Calculated properties

Formula	Space group	Theory	Result	experimental value
Cd6TeSe5	#8	bond-order (force field)	polycrystalline shear modulus in the Voigt-Reuss-Hill approximation 19.28 GPa; modulus of elasticity (Hill average) 51.13 GPa; maximum zone-centre phonon frequency ω_max of the modelled cell 225.4 cm-1; mixing energy relative to CdSe and CdTe in the R3m structure 6.101 meV atom⁻¹; νH 0.326; longitudinal sound velocity vl (polycrystalline) 3.586 km s⁻¹	-
niobium digermanide	#139	PET-OMat-S (machine-learned potential)	polycrystalline shear modulus in the Voigt-Reuss-Hill approximation 80.53 GPa; modulus of elasticity (Hill average) 199.2 GPa; elastic tensor component C11 178.7 GPa; elastic tensor component C12 127.5 GPa; elastic tensor component C13 67.50 GPa; elastic tensor component C33 253.1 GPa	-
K2CaI2Br2	#8	SevenNet-l3i5+D3(BJ) (machine-learned potential)	polycrystalline shear modulus in the Voigt-Reuss-Hill approximation 7.70 GPa; modulus of elasticity (Hill average) 19.82 GPa; maximum zone-centre phonon frequency ω_max of the modelled cell 188.8 cm-1; mixing energy relative to K2CaBr4 and K2CaI4 in the C2/m structure 3.911 meV atom⁻¹; νH 0.286; longitudinal sound velocity vl (polycrystalline) 2.732 km s⁻¹	-
L12 titanium trialuminide	#221	PET-OMAD-S (machine-learned potential)	polycrystalline shear modulus in the Voigt-Reuss-Hill approximation 58.81 GPa; modulus of elasticity (Hill average) 147.0 GPa; elastic tensor component C11 163.2 GPa; elastic tensor component C12 65.02 GPa; elastic tensor component C44 66.37 GPa; maximum zone-centre phonon frequency ω_max of the modelled cell 337.8 cm-1	TiAl3 (tI8, I4/mmm): shear modulus 93 GPa (polycrystal, average of single-crystal constants), Young's modulus 215.7 GPa (polycrystal, average of single-crystal constants)
RbMgSbBr6	#149	GGA-PBEsol	polycrystalline shear modulus in the Voigt-Reuss-Hill approximation 4.99 GPa; modulus of elasticity (Hill average) 13.24 GPa; elastic tensor component C11 26.49 GPa; elastic tensor component C12 14.18 GPa; elastic tensor component C13 9.45 GPa	-
Mg4HfSnO8	#216	PET-OMat-S (machine-learned potential)	polycrystalline shear modulus in the Voigt-Reuss-Hill approximation 59.73 GPa; modulus of elasticity (Hill average) 158.1 GPa; elastic tensor component C11 187.7 GPa; elastic tensor component C12 130.2 GPa; elastic tensor component C44 97.09 GPa; νH 0.324	-
NiAs-type CoSb	P63/mmc	PET-OMAD-S (machine-learned potential)	polycrystalline shear modulus in the Voigt-Reuss-Hill approximation 69.10 GPa; modulus of elasticity (Hill average) 177.3 GPa; elastic tensor component C11 207.5 GPa; elastic tensor component C12 107.3 GPa; elastic tensor component C13 92.10 GPa; elastic tensor component C33 229.3 GPa	-
SrMg2H6	#162	GGA-PBEsol	polycrystalline shear modulus in the Voigt-Reuss-Hill approximation 20.86 GPa; modulus of elasticity (Hill average) 52.99 GPa; elastic tensor component C11 76.34 GPa; elastic tensor component C12 26.10 GPa; elastic tensor component C13 22.97 GPa	-
SrAu2GaSn	#44	PET-MAD-S 1.6 (machine-learned potential)	polycrystalline shear modulus in the Voigt-Reuss-Hill approximation 23.15 GPa; modulus of elasticity (Hill average) 62.09 GPa; νH 0.341; longitudinal sound velocity vl (polycrystalline) 3.155 km s⁻¹; polycrystalline shear wave velocity 1.550 km s⁻¹; elastic Debye temperature θD 182.0 K	-
SnPbCl4	P-1	SevenNet-l3i5 (machine-learned potential)	polycrystalline shear modulus in the Voigt-Reuss-Hill approximation 5.85 GPa; modulus of elasticity (Hill average) 14.53 GPa; maximum zone-centre phonon frequency ω_max of the modelled cell 207.0 cm-1; mixing energy relative to PbCl2 and SnCl2 in the P21/m structure 0.327 meV atom⁻¹; νH 0.242; longitudinal sound velocity vl (polycrystalline) 2.030 km s⁻¹	-
Li2MgCl2Br2	Cmmm	PET-MAD-S 1.6 (machine-learned potential)	polycrystalline shear modulus in the Voigt-Reuss-Hill approximation 13.84 GPa; modulus of elasticity (Hill average) 35.15 GPa; νH 0.270; longitudinal sound velocity vl (polycrystalline) 3.846 km s⁻¹; polycrystalline shear wave velocity 2.159 km s⁻¹; elastic Debye temperature θD 257.3 K	-
GaVO4	I-4	r²SCAN	polycrystalline shear modulus in the Voigt-Reuss-Hill approximation 9.07 GPa; modulus of elasticity (Hill average) 20.54 GPa; elastic tensor component C11 31.81 GPa; elastic tensor component C12 -15.76 GPa; elastic tensor component C13 6.32 GPa	-